Compound & Space group & Case & Functional & Remark & ω$_{max}$(Γ) [cm^-1] \\
\hline
ordered Sn$_{0.25}$Ge$_{0.75}$S$_{0.25}$Te$_{0.75}$ & #6 & - & DFT (PBEsol) & without LO-TO splitting & 202 \\
ordered CdSe$_{0.2}$Te$_{0.8}$ & #160 & -1% biaxial strain in the (0001) plane & r2SCAN meta-GGA & without LO-TO splitting & 185 \\
Ag$_3$FO$_4$S & #215 & at 16 GPa & HISS & without LO-TO splitting & 1206 \\
AgCl$_5$Li$_4$ & #160 & -2% uniaxial strain along [1-100] & r2SCAN meta-GGA & without LO-TO splitting & 430 \\
Au$_3$Cu & #139 & -2.4% biaxial strain in the (100) plane & PET-OMAD-S (machine-learned potential) & without LO-TO splitting & 172 \\
MgY2O4 & Cmcm & - & DFT (PBEsol) & without LO-TO splitting & 578 \\
Ir$_5$Tl & #65 & - & r2SCAN meta-GGA & without LO-TO splitting & 184 \\
B$_2$GaN$_2$P & #119 & - & DFT (PBEsol) & without LO-TO splitting & 926 \\
LiPt2B & P-3m1, No. 164 & - & r2SCAN meta-GGA & without LO-TO splitting & 465 \\
BeCu2SnSe4 & I-42m & on the lattice of BeCu2SnS4 & r2SCAN meta-GGA & without LO-TO splitting & 658 \\
Hf$_5$Ni & #123 & on the lattice of Hf5Pd & DFT (PBEsol) & without LO-TO splitting & 137 \\
NbPt$_8$V & #65 & - & r2SCAN meta-GGA & without LO-TO splitting & 253 \\
Nb2CrZn & P4/mmm & - & r2SCAN meta-GGA & without LO-TO splitting & 262 \\
AlAsC$_2$Nb$_4$ & #187 & - & DFT (PBEsol) & without LO-TO splitting & 638 \\
Pt3Zn & I4/mmm & - & optB88-vdW & without LO-TO splitting & 195 \\
HfPt$_8$ & #139 & - & DFT (PBEsol) & without LO-TO splitting & 173 \\
MnAu2 & I4/mmm & - & MACE-MPA-0 (machine-learned potential) & without LO-TO splitting & 160 \\
ordered Sn$_{0.4}$Si$_{0.6}$ & #44 & at 4.5 GPa & DFT (PBEsol) & without LO-TO splitting & 473 \\
NbPt$_2$ & #71 & - & PET-MAD-S 1.6 (machine-learned potential) & without LO-TO splitting & 190 \\
Rh2Co3Ni & C2/m & +2% uniaxial strain along [001] & r2SCAN meta-GGA & without LO-TO splitting & 270 \\
Ti2Cr & Cmcm & - & HSE12 & without LO-TO splitting & 334 \\
TaMoCN & Imm2 & - & DFT (PBEsol) & without LO-TO splitting & 688 \\
Be5Se2Te3 & I-4m2 & at 3 GPa & r2SCAN meta-GGA & without LO-TO splitting & 585 \\
half-Heusler HfIrAs & F-43m & - & r2SCAN meta-GGA & without LO-TO splitting & 180 \\
NTi & #189 & - & DFT (PBEsol) & without LO-TO splitting & 709 \\
As$_3$Mg$_2$PPbSn & #1 & - & HISS & without LO-TO splitting & 348 \\
Au$_5$Mn & #189 & - & PET-OMat-S (machine-learned potential) & without LO-TO splitting & 154 \\
Li$_2$SSe$_2$Si & #44 & - & DFT (PBEsol) & without LO-TO splitting & 484 \\
CGaTi$_2$ & #160 & - & HSE06 hybrid DFT & without LO-TO splitting & 673 \\
GeInNaO$_4$ & #82 & - & SevenNet-l3i5 (machine-learned potential) & without LO-TO splitting & 743 \\
AgAu$_2$Zn & #123 & at 12 GPa & AM05 & without LO-TO splitting & 214 \\
Sn$_2$YZn & #123 & - & MACE-MPA-0 (machine-learned potential) & without LO-TO splitting & 159 \\